rev-vdW-DF2//r2SCAN+rVV10 predicts that the reaction Hf(dmae)* + Cl* + Hdmae(g) → Hf(dmae)2* + HCl(g) (dmae = 2-dimethylaminoethoxide) at a top Hf atom (originally bonded to 4 O and 3 Cl) on Cl-terminated m-HfO2(-111) (9.2 Cl nm⁻²) (1.31 nm² supercell) (remark: not checked against measurements; includes the strain of a crowded layer; may include a rearrangement of the surface) has an energy of reaction for ligand uptake of -0.27 eV.